Simulation summary

With DD-PBE0 on HSE06 geometries, we obtain for the (Y_Zr–H_i) defect complex in baddeleyite (zirconia) (spin-1/2 center with charge +1 and roughly C1 symmetry) (remark: a lower, rearranged state exists) a total net spin on hydrogen atoms of 0.00 electrons, a total net spin on oxygen atoms of 1.03 electrons, a total net spin on yttrium atoms of 0.01 electrons and a total net spin on zirconium atoms of -0.04 electrons.

With PBEsol on HSE06 geometries, we obtain for the (Y_La–H_i) defect complex in hexagonal lanthanum oxide [P-3m1, #164] (spin-1/2 center with charge 0, near-Cs symmetry) (remark: this charge is never the stable one) a total net spin on hydrogen atoms of 0.54 electrons, a total net spin on lanthanum atoms of 0.03 electrons, a total net spin on oxygen atoms of 0.43 electrons and a total net spin on yttrium atoms of 0.00 electrons.